Computed values

| compound | symmetry | case | method | E$_{ads}$(Cl) from RPBE [eV] |
|---|---|---|---|---|
| LiMg$_{3}$Zn | R3m, no. 160 | (11$\bar{2}$0) surface | RPBE | -1.941 |